- ZrO2 (polar orthorhombic Pca2₁) doped with In on 6.25% of the cation sublattice and charge-balanced by vacancies on 1.56% of O sites, (001) film at -2% biaxial strain, one quasi-random Zr30In2O63 cell, single domain, axis 1 the long one and 3 along the polarization as counted from fluorite: r2SCAN+rVV10 (remark: not checked against measurements; functionals disagree widely) piezoelectric tensor element e33 -0.72 C/m²
- CH3CHO adsorbed on Al-terminated RuAl(100): optB88-vdW//rev-vdW-DF2 (remark: the same calculation in rev-vdW-DF2 missed its lab check) adsorption energy E_ads (negative = bound) -1.81 eV, formation energy referenced to gas-phase CH4, H2O and H2 0.68 eV
- amorphous Al2O3 with 7.2 OH per nm², reaction Mo(CO)6 → Mo(CO)5* + CO at a full inhibitor layer of HCOOH (bound by HCOOH + OH* → CHO2* + H2O; 4.5 per nm²), 1.11 nm² cell, gas at 10 Pa: transition-state theory on rev-vdW-DF2//r2SCAN+rVV10 (remark: not checked against measurements; from a constrained structure, not a true saddle; one patch of a glass that a learned potential made; the slab has a lower form; with estimated vibrations) log10 k_fwd (k_fwd in s⁻¹, adsorbed reactant) at 250 °C -11.6
- amorphous In-Ga oxide (In:Ga = 3:1), O atom (bonded to 3 In and 1 Ga; 3.33 Å from the defect) at an O vacancy holding one H (charge +1; as H on metal; the missing O was bonded to 3 In and 1 Ga; nearest metals In at 2.0 Å, In at 2.2 Å, In at 2.3 Å, Ga at 2.9 Å and In at 3.7 Å): DFT (r2SCAN) (remark: not checked against measurements; a learned potential made the glass; without the cell's charged background, about 0.2 eV higher per unit of positive charge; with the core hole its sign may differ) initial-state ΔBE(O 1s) vs. the O mean in the defect-free film 0.69 eV, O 1s binding energy shift without final-state effects, relative to the same atom in the absence of the defect 0.05 eV
- aqueous cleavage of the Si-Si bond of Si(OH)3-SiH2CH3 (a cluster model of carbon-doped silicon) by OH⁻, 3 further explicit waters, etchant at 1 mol/L, an alternative to the lowest path found, associative path: LC-ωPBE-D3(BJ)/SMD//B3LYP-D4 (remark: this method missed its lab check) Gibbs free energy barrier at 25 °C (largest rise from the reactants or any preceding minimum) 63.2 kJ mol⁻¹
- SiO2(101) surface (α-cristobalite) bearing 4.9 OH/nm² as single silanols, reaction La-O-H* + HfCl4 → La-O-HfCl3* + HCl (next cycle's ligand exchange; following O-H* + LaCp3 → O-La(C5H5)2* + CpH and then O-La(C5H5)2* + H2O → O-La(C5H5)(OH)* + CpH and then O-La(C5H5)(OH)* + H2O → O-La(OH)2* + CpH; the grafted La is bonded to two O and two OH of the surface), 1.63 nm² cell: r2SCAN+rVV10 (remark: the reference surface relaxed to a lower form) change in the pre-reaction adsorption energy on including ZPE 0.06 eV
- a-InGaZnO4 at a low density of 4.75 g/cm³, O atom (bonded to 1 In, 1 Ga and 1 Zn; to 1 In, 1 Ga and 2 Zn without the defect; 2.69 Å from the defect) at interstitial H (charge +1; as a hydroxyl; nearest metals Ga at 2.4 Å, In at 2.7 Å, Zn at 2.9 Å, In at 2.9 Å and Zn at 3.2 Å): LAK on r2SCAN geometries (remark: such values missed their lab check; a learned potential made the glass) C_Q (e²qQ/h) of ¹⁷O -3.53 MHz
- gaseous ZrCl2Br2, name: dibromodichlorozirconium: r2SCAN-D4//ωB97X-D3(BJ) (remark: not checked against measurements) IP_ad 10.31 eV, E(neutral) − E(anion) with both at the neutral equilibrium geometry 1.06 eV, electron affinity (adiabatic) 1.60 eV, vertical photodetachment energy of the anion 2.06 eV
- monoclinic hafnium dioxide in P21/c, indium at the hafnium position neighboring nitrogen at the oxygen position, charge +3, at a 3-fold site of O, C1 symmetry, atom: the defect's N, with 2 O and 2 Hf as neighbours: DFT (r2SCAN) single-atom spring constant k_max along the stiffest direction with all other atoms clamped 42.3 eV/Å², intermediate principal value of the onsite force-constant tensor Φii (all other atoms clamped) 28.5 eV/Å², lowest eigenvalue of the single-atom Hessian (all other atoms frozen) 5.14 eV/Å²
- the reaction CH2CC* → CH2* + C2* on Mo(111): r2SCAN+rVV10//rev-vdW-DF2 (remark: the same calculation in rev-vdW-DF2 missed its lab check) activation energy from the adsorbed reactant 0.81 eV
- ZrO2 (polar orthorhombic Pca2₁) doped with Dy on 12.5% of the cation sublattice and charge-balanced by vacancies on 3.12% of O sites, stress-free, one quasi-random Zr28Dy4O62 cell: r2SCAN+rVV10 (remark: a more distorted form of the stress-free polar phase is lower) mean Z* of Dy 4.01 e, mean Z* of Zr 5.30 e, mean Z* of O -2.65 e
- the gas-phase ion-pair formation e⁻ + Hhfac → CF3C(OH)CHCO⁺ + CF3⁻ + e⁻, parent molecule: hexafluoroacetylacetone (enol): r2SCAN-D4//ωB97X-D3(BJ) (remark: not checked against measurements) Eth (thermochemical, 0 K) 8.95 eV